Calculated properties

Crystal; Case; Theory; Remark; net growth per cycle of rhodium at a deposition temperature of 300 °C [atoms/nm²]; net growth per cycle of rhodium at a deposition temperature of 400 °C [atoms/nm²]
thermal ALD of Rh on the Rh(111) surface from cyclopentadienylrhodium dicarbonyl and O2; doses: 10 Pa for 2 s then 100 Pa for 10 s, with 5 s purges; a mean-field microkinetic model on r2SCAN+rVV10//rev-vdW-DF2 (worse than guessing on published processes); "this model missed its lab check; the model has no sink for the precursor's carbon, so any that stays limits growth; the slab's lower magnetic state isn't used; self-limited growth"; 10; 6.8